{"compound": "scheelite ZrGeO₄", "system": "(114) face", "method": "r²SCAN+rVV10", "specific surface energy [J m-2]": 1.6}
{"compound": "Ir₂Ho₂Si", "space_group": "Immm, No. 71", "system": "(112) face", "method": "r²SCAN", "specific surface energy [J m-2]": 1.4}